First-principles data

When Na2Se4SiZn (space group P-3m1) (in the Ag2ZnSiSe4 lattice) is calculated with PBE+D3(BJ), the average nearest-neighbor distance is 2.494 angstrom and the average of the 2 shortest interatomic distances from the Na site is 2.517 angstrom.
We ran PBEsol on BaSrZr2O6 (space group R3m) and found that its crystal density is 5.811 g/cc, its average nearest-neighbor distance is 2.202 angstrom, its cell length a is 5.873 angstrom and its average of the 6 shortest interatomic distances from the Zr site is 2.081 angstrom.